[LDA] GeSiO4 (001) surface (space group P-42_1m, #113), 16.7 Å film: valence band maximum below the vacuum level = 6.48 eV
[PBE0@PBE] tetragonal thallium monoselenide (101) surface, 5.4 Å film: valence band maximum below the vacuum level = 6.15 eV